Formula; Case; Theory; Remark; Result
adsorbed layer of NO on Si-terminated Mo₃Si(110); cell cross-section 1.35 nm^2; optB88-vdW//rev-vdW-DF2; "not checked against measurements; the surface itself rearranges"; "mean adsorption energy (per adsorbate, negative for favorable adsorption) at a surface density of 11.8 nm⁻² -1.95 eV; mean adsorption energy (per adsorbate, negative for favorable adsorption) at a surface density of 13.3 nm⁻² -1.75 eV; mean adsorption energy (per adsorbate, negative for favorable adsorption) at a surface density of 14.0 nm⁻² -1.69 eV"
a-Al₂O₃ (7.2 OH/nm²); reaction MoOCl4 → MoOCl3* + Cl*, simulation cell cross-section 1.11 nm²; r2SCAN+rVV10; "this method missed its lab check on barriers; includes a surface proton's move; one patch of a glass that a learned potential made; the saddle may be that of another motion; the slab has a lower form"; activation barrier relative to the adsorbed state 1.32 eV